Simulation summary

[r2SCAN and r2SCAN+rVV10] ZnBeTe2 (R3m) (remark: signs depend on the cell's orientation): electronic part of the linear electro-optic coefficient r33 = -2.16 pm/V, electronic part of the linear electro-optic coefficient r22 = 1.45 pm/V, electronic part of the linear electro-optic coefficient r51 = 0.95 pm/V, electronic part of the linear electro-optic coefficient r13 = 0.97 pm/V